DFT results

## acetic acid adsorbed on amorphous SiO2 with 4.1 F per nm², molecular adsorbate, areal density 0.69 nm⁻²
HSE06-D3//r²SCAN+rVV10 results
remark: not checked against measurements; one small patch, and a learned potential made the glass; the surface is metastable, as it has a lower form
adsorption energy, defined as E(adsorbate/surface) − E(surface) − E(free adsorbate): -0.57 eV